Ru₃Ga₂B₂ (Cmmm) | DFT (PBEsol) | calculated bandgap energy: 0.00 eV
Ni6Zn2N (P4/mmm) | rSCAN | density of states within about 0.2 eV of the Fermi energy: 0.696 states/eV per atom
D022 VAl₃ | r2SCAN meta-GGA | density of states within about 0.2 eV of the Fermi energy: 0.216 states/eV per atom | mean carrier speed at the Fermi energy: 2.118 10⁵ m/s
Ta₈CP₃ (P422) | r2SCAN meta-GGA | cell volume per atom: 15.0 Å^3/atom
ZnMg₅Se₄Te₂ (P3m1) | mBJ | electron effective mass: 0.29 m0
C₂H₆Cd (P2₁/c) | HSE06+D3(BJ) | calculated direct gap Eg,dir: 5.034 eV
BaZn₂O₃ (Immm) | DFT-LDA | direction-averaged hole mass mh (harmonic mean): 0.881 m0 | G_Hill: 64.77 GPa | Hill-averaged Young's modulus: 169.0 GPa | Poisson's ratio (Voigt–Reuss–Hill average): 0.305 | vL (polycrystal): 5.786 km s⁻¹
Ni3Rh3Al2 (Pmmm) | DFT-LDA | heat of formation: -0.47 eV atom⁻¹
Pd2Se3 (R-3m) | r2SCAN+rVV10 | heat of formation: -0.29 eV atom⁻¹
Ni5Cu7 (P3m1) | SOGGA | net magnetic moment μ: 0.01 Bohr magnetons per atom
Ag₂SbGaSe₄ (Aem2) | SevenNet-l3i5 (machine-learned potential) | heat of formation: -0.25 eV atom⁻¹
Hg₃Bi₃Te₅Se (Cm) | r2SCAN meta-GGA (remark: doubtful: the cells may differ in a second way, such as a distortion that only some of them made, so their differences needn't come from the stated change) | ρ_calc: 8.470 g/cm³